- BiSb3Te6 [Pm, no. 6], atomically thin sheet, 2 layers: PBEsol+D3 ionization potential 4.82 eV
- Sb2Te3 [R-3m], sheet, 3 layers: LDA ionization potential 4.87 eV
- AlAsGaN [P3m1, no. 156], (11-20) facet, 7.1 Å film: PBE ionization potential 4.85 eV
- KO3Sb [R-3, no. 148], (11-20) facet, 11.0 Å film: PBE ionization potential 6.27 eV
- BiBrI2Sb2 [P2_1, no. 4], (100) facet, 8.7 Å film: HSE06@PBE ionization potential 5.81 eV
- CdZnO2 [Pmc21], (010) surface, 12.1 Å film: PBE ionization potential 5.52 eV
- zinc-blende MgSe [F-43m], (110) surface, 4.2 Å film: HSE06@PBE ionization potential 7.10 eV
- Si, (111) facet, 6.3 Å film, hydrogen-capped: HSE06 ionization potential 5.35 eV